Simulation summary

La₂MgCa (space group P4/mmm) by DFT-PBEsol → ΔE_f 0.01 eV/atom